{"compound": "TaVCN", "space_group": "Pmm2, #25", "system": "superlattice with 2/2 periodicity", "method": "PBEsol", "mean distance from C to its 6 nearest neighbours [Å]": 2.163}
{"compound": "ZrNbCN", "space_group": "Pmmm, #47", "system": "superlattice with 3/3 periodicity", "method": "PBE", "mean distance from C to its 6 nearest neighbours [Å]": 2.269}